First-principles data

Q: What does r2SCAN+rVV10 give for initially bare TiN(100), after adsorbing 1.4 F per nm² (0.71 nm² cell)?
A: The work function Φ is 3.68 eV and the Φ(modified) − Φ(unmodified) is 0.88 eV.

Q: What does rev-vdW-DF2 give for an adlayer of EtCp on Si-terminated CoSi2(111) (in-plane cell area 1.12 nm²)?
A: The work function at an adsorbate density of 0.9 nm⁻² is 4.34 eV, the Δq_Bader per adsorbate (mean, negative for electron gain) at 0.9 nm⁻² is -0.69 e, the work function at an adsorbate density of 1.8 nm⁻² is 3.91 eV, the Δq_Bader per adsorbate (mean, negative for electron gain) at 1.8 nm⁻² is -0.73 e, the work function at an adsorbate density of 2.7 nm⁻² is 3.58 eV and the Δq_Bader per adsorbate (mean, negative for electron gain) at 2.7 nm⁻² is -0.80 e.

Q: What does rev-vdW-DF2 give for Pt(111) slab with a SiH adsorbate layer (in-plane cell area 1.29 nm²) (remark: the surface itself rearranges)?
A: The work function at an adsorbate density of 7.0 nm⁻² is 4.60 eV and the Δq_Bader per adsorbate (mean, negative for electron gain) at 7.0 nm⁻² is 1.27 e.

Task: estimate the RPBE//r2SCAN+rVV10 result for Rh(111) + 4.0 H/nm² (adsorbed on the bare surface) (surface area of 0.75 nm² per cell) (remark: r2SCAN+rVV10 missed its lab check on level shifts; r2SCAN+rVV10's magnetism here may be an artefact).
Answer: work function Φ 5.05 eV and Φ(modified) − Φ(unmodified) 0.06 eV

Q: What does rev-vdW-DF2 give for one Pd atom on free-standing monolayer 1H-TaS2 with two S vacancies, one in each face and as close as they can be (where it lands, in a periodic sheet of 46 atoms)?
A: The vacuum level on the atom's side minus Fermi level is 5.84 eV.

Q: What does r2SCAN give for a suspended 0.46 nm diameter [10-10]-oriented nanowire of WC in P-6m2, no. 187 (W4C4 per period, 8 atoms in total) (remark: this method missed its lab check on elements' work functions; partly reconstructed from the ideal cut; counted from a Fermi level inside its gap)?
A: The work function is 5.06 eV.

Task: estimate the r2SCAN+rVV10 result for a single Cd adatom on suspended graphene with a six-atom vacancy formed by removing one hexagonal ring (initial adsorption site, periodic layer of 66 atoms per supercell).
Answer: vacuum level on the atom's side minus Fermi level 4.58 eV

Q: What does rev-vdW-DF2 give for O overlayer of adatoms on Al-terminated Al3Ta(110) (in-plane cell area 1.4 nm²) (remark: lies above a mixture of thinner and denser layers in rev-vdW-DF2)?
A: The work function at an adsorbate density of 4.3 nm⁻² is 4.25 eV, the Δq_Bader per adsorbate (mean, negative for electron gain) at 4.3 nm⁻² is -1.67 e, the work function at an adsorbate density of 8.6 nm⁻² is 5.10 eV, the work function at an adsorbate density of 10.8 nm⁻² is 5.31 eV and the Δq_Bader per adsorbate (mean, negative for electron gain) at 10.8 nm⁻² is -1.64 e.

Q: What does r2SCAN+rVV10 give for pseudomorphic Rh/Pd(111) (1 ML film) (remark: the program warned about an electronic state; the slab's magnetism may be an artefact)?
A: The work function Φ is 5.22 eV, the shortest adlayer–Pd(substrate) interatomic distance, first adlayer is 2.69 Å, the Bader partial charge per atom in the first layer is 0.01 e, the surface-layer spin moment per atom, magnitude, from Hirshfeld analysis is 1.29 μB and the d-band center (εd) of the topmost layer relative to EF is -1.74 eV.

Task: estimate the r2SCAN+rVV10 result for pseudomorphic V on bare ZrN(100) (2 monolayers).
Answer: work function Φ 4.01 eV, shortest adlayer–N(substrate) interatomic distance, first adlayer 2.02 Å, Bader partial charge per atom in the first layer 0.17 e, surface-layer spin moment per atom, magnitude, from Hirshfeld analysis 1.23 μB and d-band center (εd) of the topmost layer relative to EF 0.91 eV

Task: estimate the rev-vdW-DF2 result for an adlayer of TiCp on Si-terminated C54-TiSi2(111) (in-plane cell area 1.82 nm²) (remark: the surface itself rearranges; a forced packing, past saturation; the program warned about an electronic state).
Answer: work function at an adsorbate density of 5.0 nm⁻² 3.44 eV and Δq_Bader per adsorbate (mean, negative for electron gain) at 5.0 nm⁻² 0.52 e

Task: estimate the r2SCAN result for a freestanding 0.78 nm (111) film of AlRu in Pm-3m, no. 221 (9 atomic planes, Al termination on each side, ordered Cl adsorption on the top surface at 6.5 atoms nm⁻²) (remark: this method missed its lab check on elements' work functions).
Answer: mean work function φ (upper and lower surfaces) 4.85 eV

Task: estimate the rev-vdW-DF2 result for the (110) facet of NiAl, Al/Ni-terminated, with adsorbed N(CH3)2 (in-plane cell area 0.94 nm²).
Answer: work function at an adsorbate density of 1.1 nm⁻² 4.25 eV, Δq_Bader per adsorbate (mean, negative for electron gain) at 1.1 nm⁻² -0.86 e, work function at an adsorbate density of 2.1 nm⁻² 3.82 eV, Δq_Bader per adsorbate (mean, negative for electron gain) at 2.1 nm⁻² -0.79 e, work function at an adsorbate density of 3.2 nm⁻² 3.52 eV and Δq_Bader per adsorbate (mean, negative for electron gain) at 3.2 nm⁻² -0.77 e

Task: estimate the r2SCAN+rVV10 result for pseudomorphic Ti/MgO(100) with a clean substrate surface (θ = 2 ML).
Answer: work function Φ 3.92 eV, shortest adlayer–O(substrate) interatomic distance, first adlayer 2.20 Å, surface-layer spin moment per atom, magnitude, from Hirshfeld analysis 0.57 μB and d-band center (εd) of the topmost layer relative to EF 0.78 eV

Task: estimate the RPBE on rescaled r2SCAN geometries result for a freestanding 1.74 nm (112) film of TaP in I4_1md, no. 109 (16-atomic-layer slab, asymmetrically terminated, topmost layer Ta) (remark: this method missed its lab check on elements' work functions).
Answer: mean work function φ (upper and lower surfaces) 3.99 eV

Task: estimate the rev-vdW-DF2 result for CHC-covered Ni/Si-terminated NiSi(010) (b < a < c setting) (in-plane cell area 1.16 nm²) (remark: the surface itself rearranges; at best metastable in rev-vdW-DF2).
Answer: work function at an adsorbate density of 11.3 nm⁻² 3.70 eV and Δq_Bader per adsorbate (mean, negative for electron gain) at 11.3 nm⁻² -1.39 e

Q: What does r2SCAN+rVV10 give for Ir(111) + 1.3 Br/nm² (adsorbed on the bare surface) (surface area of 0.76 nm² per cell) (remark: this method missed its lab check on level shifts)?
A: The work function Φ is 5.21 eV and the Φ(modified) − Φ(unmodified) is -0.44 eV.

Q: What does rev-vdW-DF2 give for cyclopentadienyl adsorbates on ruthenium (0001) (in-plane cell area 1.02 nm²)?
A: The work function at an adsorbate density of 3.9 nm⁻² is 3.60 eV and the Δq_Bader per adsorbate (mean, negative for electron gain) at 3.9 nm⁻² is -0.51 e.

Task: estimate the rev-vdW-DF2 result for C overlayer of adatoms on Si-terminated NiSi2(111) (in-plane cell area 1.15 nm²) (remark: the surface itself rearranges; may be far too high, as forms that rebuild the surface were set aside).
Answer: work function at an adsorbate density of 7.8 nm⁻² 4.62 eV and Δq_Bader per adsorbate (mean, negative for electron gain) at 7.8 nm⁻² -2.27 e

Task: estimate the r2SCAN+rVV10 result for pseudomorphic Ir/Pt(110) (1 ML film) (remark: the program warned about an electronic state; the slab's magnetism may be an artefact).
Answer: work function Φ 5.03 eV, shortest adlayer–Pt(substrate) interatomic distance, first adlayer 2.59 Å, Bader partial charge per atom in the first layer 0.09 e, surface-layer spin moment per atom, magnitude, from Hirshfeld analysis 0.58 μB and d-band center (εd) of the topmost layer relative to EF -2.13 eV

Task: estimate the RPBE on rescaled r2SCAN geometries result for a freestanding 0.59 nm (101) film of WSi2 in I4/mmm, no. 139 (6 atomic layers, Si termination top and bottom, bulk-truncated d12(Si–W) = 0.99 Å) (remark: this method missed its lab check on elements' work functions).
Answer: work function 4.87 eV

Q: What does r2SCAN+rVV10 give for pseudomorphic Hf/Ta(100) (θ = 2 ML)?
A: The work function Φ is 3.96 eV, the shortest adlayer–Ta(substrate) interatomic distance, first adlayer is 3.00 Å, the Bader partial charge per atom in the first layer is 0.60 e, the surface-layer spin moment per atom, magnitude, from Hirshfeld analysis is 0.41 μB and the d-band center (εd) of the topmost layer relative to EF is 1.79 eV.

Q: What does r2SCAN+rVV10 give for pseudomorphic Ni on bare TiN(111), ending in Ti (2 monolayers) (remark: the slab's magnetism may be an artefact)?
A: The work function Φ is 4.04 eV, the shortest adlayer–Ti(substrate) interatomic distance, first adlayer is 2.53 Å, the Bader partial charge per atom in the first layer is -0.64 e, the surface-layer spin moment per atom, magnitude, from Hirshfeld analysis is 1.04 μB and the d-band center (εd) of the topmost layer relative to EF is -1.72 eV.

Task: estimate the r2SCAN+rVV10 result for pseudomorphic Os/Ir(100) (θ = 3 ML).
Answer: work function Φ 5.38 eV, shortest adlayer–Ir(substrate) interatomic distance, first adlayer 2.67 Å, Bader partial charge per atom in the first layer 0.11 e, surface-layer spin moment per atom, magnitude, from Hirshfeld analysis 0.00 μB and d-band center (εd) of the topmost layer relative to EF -1.59 eV